Simulation summary

CdMg4GeS4Te2 (space group Cm, #8) | optB88-vdW (remark: doubtful: it includes the strain energy of another functional's geometry) | enthalpy of mixing ΔH_mix from the P3m1 end members Mg2CdS2Te and Mg2GeS2Te: -6.076 meV/atom